Simulation summary

Calculations on B on Si's site next to Sc on Si's site in 4H-SiC (P63mc) (4H polytype, charge -1, spin 1/2, on the hexagonal site of Si and the quasi-cubic site of Si, about Cs symmetry, nucleus: C with 4 Si at 1.87 to 1.90 Å, 2.81 Å from the atom with the most spin, mean of 2 alike) with HSE06 hybrid DFT yield a ¹³C hyperfine tensor eigenvalue with the smallest absolute value of 11.9 MHz, a ¹³C hyperfine principal value A_2 (intermediate in magnitude) of 12.0 MHz, a principal ¹³C hyperfine coupling constant of largest magnitude of 28.4 MHz and a core-polarization correction to the ¹³C Fermi-contact hyperfine coupling of -5.56 MHz. With HSE06 hybrid DFT, we obtain for a substitutional Pd atom in carbon (Fd-3m, cubic) (charge 0, spin 1, about C3v symmetry, nucleus: C with 4 C at 1.51 to 1.56 Å and 1 Pd at 2.49 Å, 2.49 Å from the atom with the most spin, mean of 3 alike) a ¹³C hyperfine tensor eigenvalue with the smallest absolute value of -6.25 MHz, a ¹³C hyperfine principal value A_2 (intermediate in magnitude) of -7.05 MHz, a principal ¹³C hyperfine coupling constant of largest magnitude of -7.80 MHz and a core-polarization correction to the ¹³C Fermi-contact hyperfine coupling of 0.83 MHz.